{"compound": "elementary step HCOOH* → CHOH* + O* on (CH₃)₃CN-covered Mo(110) with 2.9 preadsorbed (CH₃)₃CN per nm²", "system": "1.75 nm² cell", "method": "r²SCAN+rVV10//rev-vdW-DF2", "remark": "the same calculation in rev-vdW-DF2 missed its lab check on clean surfaces' barriers; any barrier to entering the layer is left out", "saddle-point energy with respect to the gaseous reactant [eV]": -1.15}
{"compound": "the reaction N2H4* → NH2NH* + H* on Ir(111) precovered with 1.9 acac per nm²", "system": "1.61 nm² cell, acac: acetylacetonate", "method": "r²SCAN+rVV10//rev-vdW-DF2", "remark": "the same calculation in rev-vdW-DF2 missed its lab check on clean surfaces' barriers; any barrier to entering the layer is left out", "saddle-point energy with respect to the gaseous reactant [eV]": -1.15}